Computed values

| Formula | Case | Functional | Remark | Result |
|---|---|---|---|---|
| the reaction AlI* + H* → Al* + HI* on Mo(110) | - | RPBE//rev-vdW-DF2 | this method puts whole depositions too far uphill | reaction energy at infinite separation of the adsorbed species 1.89 eV |
| surface step TiF2* + H* ⟶ TiF* + HF* on C54-type TiSi2(111) terminated by Si | - | RPBE//rev-vdW-DF2 | this method puts whole depositions too far uphill | reaction energy at infinite separation of the adsorbed species 1.04 eV |
| methyl-functionalized amorphous SiO2 (model of SiOCH) with 2.8 Si-CH3/nm² and 1.4 OH/nm² | reaction OH* + CF3C2H4SH → C3H4F3S* + H2O, 1.45 nm² cell | r2SCAN+rVV10 | not checked against measurements; one patch of a glass that a learned potential made; the slab may have a lower form | adsorbed-product state energy with respect to the isolated reactants 0.06 eV; E(separated products) − E(separated reactants) 0.43 eV; ΔE_rxn (separated reactants → separated products, surface annealed) 0.30 eV; product desorption energy 0.37 eV |
| CNH2* dissociation into NH2* and C* on the Al/Ir-terminated IrAl(110) surface | - | RPBE//rev-vdW-DF2 | not checked against measurements | reaction energy at infinite separation of the adsorbed species 1.29 eV |
| *CH2C → *CHC + *H over Ru(10-15) | - | RPBE//rev-vdW-DF2 | not checked against measurements | reaction energy at infinite separation of the adsorbed species -0.48 eV |
| otherwise clean Ge(001)-2×1 with an in-plane strain of +1.5% | reaction Cl* + H* → HCl(g) (recombinative desorption) at the two atoms of one dimer (Ge-Cl and Ge-H), 2.64 nm² cell | RPBE//r2SCAN+rVV10 | not checked against measurements | reaction energy to the separated products 1.29 eV; energy of reaction to the adsorbed products (desorption not included) 1.35 eV; E_des of the gaseous product -0.05 eV |
| the reaction IrF6* → IrF5* + F* on Ir(111) | - | optB88-vdW//rev-vdW-DF2 | this method puts whole depositions too far uphill | reaction energy at infinite separation of the adsorbed species -0.66 eV |
| hydroxylated wurtzite ZnO(0001), with 5.6 bridging OH per nm² | etch step *Zn + *OH + HF(g) → *Zn-F + H2O(g) (HF turning OH into H2O), 1.08 nm² cell | r2SCAN+rVV10 | not checked against measurements; the polar slab has an unscreened field; the product is barely a minimum | energy of the adsorbed product state with respect to the separated reactants -1.26 eV; desorption energy (E_des) of the gas-phase product 0.82 eV |